First-principles data

formula, space group, method, remark, formation energy from the elements [eV per atom]
orthorhombic Mo3 Re1 S8, "Imm2, no. 44", optB88-vdW, doubtful: it includes the strain energy of another functional's geometry, -0.91